Simulation summary

β-YSF(0001) covered by fluorite CaF₂(111)
functional: r2SCAN+rVV10
separation work: 1.18 J/m2
minimum distance across the interface d_min: 2.16 Å
interface dipole potential: -0.871 eV

rhombohedral RbHoS₂(0001) covered by fluorite CaF₂(111)
functional: r2SCAN+rVV10
separation work: 0.214 J/m2
minimum distance across the interface d_min: 3.07 Å
interface dipole potential: 0.644 eV

fcc Cu(111) covered by hexagonal NbN(10-10), fit 4
functional: r2SCAN+rVV10
separation work: 2.30 J/m2
minimum distance across the interface d_min: 1.97 Å
ΔΦ (NbN relative to Cu): 0.477 eV

cubic PbS(100) covered by rock-salt LiF(100)
functional: r2SCAN+rVV10
separation work: 0.302 J/m2
minimum distance across the interface d_min: 2.85 Å
interface dipole potential: -0.320 eV

hexagonal LaBr₃(10-11) covered by trigonal MgCl₂(0001)
functional: r2SCAN+rVV10
separation work: 0.123 J/m2
minimum distance across the interface d_min: 3.47 Å
interface dipole potential: -0.0101 eV

trigonal BaMg₂Sb₂(0001) covered by hexagonal GaS(0001)
functional: r2SCAN+rVV10
separation work: 0.259 J/m2
minimum distance across the interface d_min: 3.04 Å
interface dipole potential: -0.167 eV

C2/c SrSiO3(10-1) on R-3m NiBr2(0001)
functional: r2SCAN+rVV10
separation work: 0.201 J/m2
minimum distance across the interface d_min: 2.97 Å
interface dipole potential: 0.108 eV

cubic ZnS(100) covered by cubic ErSb(100)
functional: r2SCAN+rVV10
remark: this method failed a lab check: work of separation
separation work: 0.685 J/m2

tetragonal TiH₂(101) covered by hexagonal Mg(10-10)
functional: r2SCAN+rVV10
separation work: 1.65 J/m2
minimum distance across the interface d_min: 1.96 Å
ΔΦ (Mg relative to TiH₂): -0.488 eV

R-3m KLuS2(0001) on Fm-3m ThO2(111)
functional: r2SCAN+rVV10
separation work: 0.228 J/m2
minimum distance across the interface d_min: 2.86 Å
interface dipole potential: -0.140 eV

P63mc KSnAs(10-10) on F-43m GaSb(110)
functional: r2SCAN+rVV10
separation work: 0.577 J/m2
minimum distance across the interface d_min: 2.71 Å
interface dipole potential: -1.52 eV

4H SiC(10-10) covered by cubic TiN(100)
functional: r2SCAN+rVV10
remark: this method failed a lab check: work of separation
separation work: 1.90 J/m2